First-principles data

When Fe at an interstitial site in B-Ta2O5 is calculated with DD-RSH-CAM, the shortest Fe–O separation, defect charge +6 is 1.90 Å, the shortest Fe–O separation, defect charge +3 is 1.91 Å, the shortest Fe–O separation, defect charge +2 is 1.96 Å, the shortest Fe–O separation, defect charge +1 is 1.94 Å and the shortest Fe–O separation, defect charge 0 is 1.95 Å.

We ran hybrid DFT (HSE06) on Fe at an interstitial site in monoclinic ZrO2 and found that its shortest Fe–O separation, defect charge +4 is 1.77 Å, its shortest Fe–O separation, defect charge +3 is 1.81 Å, its shortest Fe–O separation, defect charge +2 is 1.94 Å, its shortest Fe–O separation, defect charge +1 is 1.99 Å, its shortest Fe–O separation, defect charge 0 is 1.96 Å and its shortest Fe–O separation, defect charge -1 is 1.94 Å.

We ran DD-RSH-CAM on Fe at an interstitial site in orthorhombic Si2ON2 in Cmc21, no. 36 and found that its shortest Fe–O separation, defect charge +2 is 2.15 Å, its shortest Fe–O separation, defect charge +1 is 2.25 Å, its shortest Fe–N separation, defect charge -1 is 2.07 Å, its shortest Fe–N separation, defect charge -2 is 2.20 Å and its shortest Fe–N separation, defect charge -3 is 2.15 Å.

When Fe at an interstitial site in tetragonal perovskite BaTiO3 is calculated with hybrid DFT (HSE06) (remark: the perfect host is probably unstable at 0 K; this charge state isn't settled), the shortest Fe–O separation, defect charge +4 is 1.78 Å, the shortest Fe–O separation, defect charge +3 is 1.81 Å, the shortest Fe–O separation, defect charge +2 is 1.89 Å and the shortest Fe–O separation, defect charge +1 is 1.93 Å.

We ran hybrid DFT (HSE06) on Fe at an interstitial site in MgO and found that its shortest Fe–O separation, defect charge +3 is 1.81 Å, its shortest Fe–O separation, defect charge +2 is 1.79 Å, its shortest Fe–O separation, defect charge +1 is 1.77 Å and its shortest Fe–O separation, defect charge 0 is 1.74 Å.

We ran DFT (r2SCAN) on interstitial Fe in HfZrO4 in P-1 (an ordered alloy) and found that its shortest Fe–O separation, defect charge +4 is 1.80 Å, its shortest Fe–O separation, defect charge +3 is 1.82 Å, its shortest Fe–O separation, defect charge 0 is 1.97 Å, its shortest Fe–O separation, defect charge -1 is 1.93 Å and its shortest Fe–O separation, defect charge -2 is 1.93 Å.

When Fe incorporated on the W sublattice in monoclinic WO3 in P21/c, no. 14 is calculated with DFT (r2SCAN) (remark: this charge state isn't settled), the shortest Fe–O separation, defect charge -5 is 1.86 Å and the off-center displacement of Fe (charge state -5) is 0.18 Å.

We ran DFT (r2SCAN) on Fe incorporated on the Ga sublattice in rhombohedral ZnInGaO4 in R3m, no. 160 and found that its shortest Fe–O separation, defect charge +1 is 1.85 Å, its off-center displacement of Fe (charge state +1) is 0.02 Å, its shortest Fe–O separation, defect charge 0 is 1.92 Å and its off-center displacement of Fe (charge state 0) is 0.01 Å.

We ran hybrid DFT (HSE06) on Fe at an interstitial site in cassiterite (SnO2) (remark: this charge state isn't settled) and found that its shortest Fe–O separation, defect charge +3 is 1.88 Å and its shortest Fe–O separation, defect charge +2 is 1.91 Å.

When interstitial Fe in tetragonal PbTiO3 in P4mm is calculated with hybrid DFT (HSE06) (remark: this charge state isn't settled), the shortest Fe–O separation, defect charge +3 is 1.81 Å, the shortest Fe–O separation, defect charge +2 is 1.87 Å, the shortest Fe–O separation, defect charge +1 is 1.97 Å and the shortest Fe–O separation, defect charge 0 is 2.01 Å.